r2SCAN + SOC run on orthorhombic AuTe2I in Pmma (remark: The undoped crystal's own electrons and holes change the coefficient by 10 μV/K or more up to 10²⁰ per cm³ at 300 K, up to 10²⁰ at 600 K and up to 10²⁰ at 900 K, and the second set's often at heavier doping and lower temperature too. Those values hang on the overlap, and on giving electrons and holes the same relaxation time. r2SCAN can close a real gap. HSE06 gives these bands no gap) finished: intrinsic thermopower at 300 K with a scattering rate proportional to the density of states = 39 uV/K, intrinsic thermopower at 600 K with a scattering rate proportional to the density of states = 49 uV/K, intrinsic thermopower at 900 K with a scattering rate proportional to the density of states = 46 uV/K
r2SCAN + SOC run on Ag2HgSnTe2S2 in C2 (remark: The undoped crystal's own electrons and holes change the coefficient by 10 μV/K or more up to 10¹⁸ per cm³ at 300 K, up to 10¹⁹ at 600 K and up to 10²⁰ at 900 K, and the second set's often at heavier doping and lower temperature too. Those values, of which some even have their sign reversed, hang on the gap, and on giving electrons and holes the same relaxation time. r2SCAN usually makes a gap too narrow. HSE06 gives these bands a gap of 0.58 eV) finished: intrinsic thermopower at 300 K with a scattering rate proportional to the density of states = -302 uV/K, intrinsic thermopower at 600 K with a scattering rate proportional to the density of states = -147 uV/K, intrinsic thermopower at 900 K with a scattering rate proportional to the density of states = -98 uV/K
HSE06 + SOC run on orthorhombic Cu2HgSiSe4 in Pmn21 finished: intrinsic thermopower at 600 K with a scattering rate proportional to the density of states = -846 uV/K, intrinsic thermopower at 900 K with a scattering rate proportional to the density of states = -559 uV/K
r2SCAN + SOC run on monoclinic SrCuScSe3 in P21/m (remark: The undoped crystal's own electrons and holes change the coefficient by 10 μV/K or more up to 10¹⁸ per cm³ at 600 K and up to 10¹⁹ at 900 K, and the second set's often at heavier doping and lower temperature too. Those values, of which some even have their sign reversed, hang on the gap, and on giving electrons and holes the same relaxation time. r2SCAN usually makes a gap too narrow. HSE06 gives these bands a gap of 1.27 eV) finished: intrinsic thermopower at 300 K with a scattering rate proportional to the density of states = -585 uV/K, intrinsic thermopower at 600 K with a scattering rate proportional to the density of states = -389 uV/K, intrinsic thermopower at 900 K with a scattering rate proportional to the density of states = -283 uV/K
r2SCAN + SOC run on SrCuScSe2S in Cmcm (remark: The undoped crystal's own electrons and holes change the coefficient by 10 μV/K or more up to 10¹⁸ per cm³ at 900 K, and the second set's often at heavier doping and lower temperature too. Those values hang on the gap, and on giving electrons and holes the same relaxation time. r2SCAN usually makes a gap too narrow. HSE06 gives these bands a gap of 1.57 eV) finished: intrinsic thermopower at 600 K with a scattering rate proportional to the density of states = -115 uV/K, intrinsic thermopower at 900 K with a scattering rate proportional to the density of states = -167 uV/K
r2SCAN + SOC run on trigonal CoTaTe2 in P3m1 (remark: The undoped crystal's own electrons and holes change the coefficient by 10 μV/K or more up to 10¹⁹ per cm³ at 600 K and up to 10²⁰ at 900 K, and the second set's often at heavier doping and lower temperature too. Those values hang on the gap, and on giving electrons and holes the same relaxation time. r2SCAN usually makes a gap too narrow. HSE06 gives these bands a gap of 0.70 eV) finished: intrinsic thermopower at 300 K with a scattering rate proportional to the density of states = 175 uV/K, intrinsic thermopower at 600 K with a scattering rate proportional to the density of states = 229 uV/K, intrinsic thermopower at 900 K with a scattering rate proportional to the density of states = 191 uV/K
r2SCAN + SOC run on monoclinic Pd3Bi2S2 in C2/m (remark: The undoped crystal's own electrons and holes change the coefficient by 10 μV/K or more up to 10²¹ per cm³ at 300 K, up to 10²¹ at 600 K and up to 10²¹ at 900 K, and the second set's often at heavier doping and lower temperature too. Those values, of which some even have their sign reversed, hang on the overlap, and on giving electrons and holes the same relaxation time. r2SCAN can close a real gap. HSE06 gives these bands no gap) finished: intrinsic thermopower at 300 K with a scattering rate proportional to the density of states = -6 uV/K, intrinsic thermopower at 600 K with a scattering rate proportional to the density of states = -7 uV/K, intrinsic thermopower at 900 K with a scattering rate proportional to the density of states = -6 uV/K
r2SCAN + SOC run on trigonal diniobium carbide in P-3m1 (remark: The undoped crystal's own electrons and holes change the coefficient by 10 μV/K or more up to 10²¹ per cm³ at 300 K, up to 10²¹ at 600 K and up to 10²¹ at 900 K, and the second set's often at heavier doping and lower temperature too. Those values, of which some even have their sign reversed, hang on the overlap, and on giving electrons and holes the same relaxation time. r2SCAN can close a real gap. HSE06 gives these bands no gap) finished: intrinsic thermopower at 300 K with a scattering rate proportional to the density of states = -17 uV/K, intrinsic thermopower at 600 K with a scattering rate proportional to the density of states = -37 uV/K, intrinsic thermopower at 900 K with a scattering rate proportional to the density of states = -46 uV/K
HSE06 + SOC run on monoclinic Hf2ZrSe6 in C2/m finished: intrinsic thermopower at 600 K with a scattering rate proportional to the density of states = 432 uV/K, intrinsic thermopower at 900 K with a scattering rate proportional to the density of states = 246 uV/K
r2SCAN + SOC run on tetragonal platinum(II) sulfide in P42/m (remark: The undoped crystal's own electrons and holes change the coefficient by 10 μV/K or more up to 10¹⁹ per cm³ at 600 K and up to 10²⁰ at 900 K, and the second set's often at heavier doping and lower temperature too. Those values, of which some even have their sign reversed, hang on the gap, and on giving electrons and holes the same relaxation time. r2SCAN usually makes a gap too narrow. HSE06 gives these bands a gap of 1.19 eV) finished: intrinsic thermopower at 300 K with a scattering rate proportional to the density of states = -560 uV/K, intrinsic thermopower at 600 K with a scattering rate proportional to the density of states = -363 uV/K, intrinsic thermopower at 900 K with a scattering rate proportional to the density of states = -249 uV/K
r2SCAN + SOC run on cubic ordered CdTe0.25Se0.75 in P-43m (remark: The undoped crystal's own electrons and holes change the coefficient by 10 μV/K or more up to 10¹⁸ per cm³ at 900 K, and the second set's often at heavier doping and lower temperature too. Those values hang on the gap, and on giving electrons and holes the same relaxation time. r2SCAN usually makes a gap too narrow. HSE06 gives these bands a gap of 1.21 eV) finished: intrinsic thermopower at 600 K with a scattering rate proportional to the density of states = -670 uV/K, intrinsic thermopower at 900 K with a scattering rate proportional to the density of states = -440 uV/K
HSE06 + SOC run on trigonal ordered Hg0.5Cd0.5Te in P3m1 finished: intrinsic thermopower at 300 K with a scattering rate proportional to the density of states = -567 uV/K, intrinsic thermopower at 600 K with a scattering rate proportional to the density of states = -270 uV/K, intrinsic thermopower at 900 K with a scattering rate proportional to the density of states = -176 uV/K
r2SCAN + SOC run on cubic HoPtBi in F-43m (remark: The undoped crystal's own electrons and holes change the coefficient by 10 μV/K or more up to 10¹⁹ per cm³ at 300 K, up to 10²⁰ at 600 K and up to 10²⁰ at 900 K, and the second set's often at heavier doping and lower temperature too. Those values, of which some even have their sign reversed, hang on the overlap, and on giving electrons and holes the same relaxation time. In the DFT code and without spin-orbit coupling, HSE06 gives these bands no gap) finished: intrinsic thermopower at 300 K with a scattering rate proportional to the density of states = 10 uV/K, intrinsic thermopower at 600 K with a scattering rate proportional to the density of states = 16 uV/K, intrinsic thermopower at 900 K with a scattering rate proportional to the density of states = 14 uV/K
HSE06 + SOC run on orthorhombic Cu2CdSiTe2S2 in Fmm2 finished: intrinsic thermopower at 600 K with a scattering rate proportional to the density of states = -908 uV/K, intrinsic thermopower at 900 K with a scattering rate proportional to the density of states = -619 uV/K
r2SCAN + SOC run on tetragonal Ba3TiS5 in I4/mcm finished: intrinsic thermopower at 900 K with a scattering rate proportional to the density of states = 776 uV/K
HSE06 + SOC run on monoclinic KSe3 in C2 finished: intrinsic thermopower at 600 K with a scattering rate proportional to the density of states = -134 uV/K, intrinsic thermopower at 900 K with a scattering rate proportional to the density of states = -18 uV/K